Computed values

Formula & Symmetry & Case & Method & Remark & Result \\
\hline
BaSr2AlO4F & I4/mcm & -2.4% biaxial strain in the (110) plane & PBEsol & - & electron effective mass m* 1.23 mₑ \\
Ca3YNP2 & Immm & +1.5% uniaxial strain along [001] & HSE06 & - & theoretical min. direct gap 1.663 eV \\
Cu4SnSiS6 & No. 8 & - & r2SCAN & - & mean atomic volume 18.7 Å³ per atom \\
alpha-Li3N & - & (0001)-plane biaxial strain: -1% & r2SCAN & without LO-TO splitting & maximum zone-center phonon frequency (no LO-TO splitting) 677 1/cm \\